Computed values

Compound, Space group, Theory, Result
Fr3AtI2Br3Cl3, "Cm, #8", DFT-r2SCAN, mean bond length at the I site for 2-fold coordination 2.642 Å; mean bond length at the At site for 2-fold coordination 2.708 Å
MgThI4Br2, "C2/m, #12", r²SCAN+D3(BJ), mean bond length at the I site for 2-fold coordination 3.011 Å; mean bond length at the Br site for 2-fold coordination 2.769 Å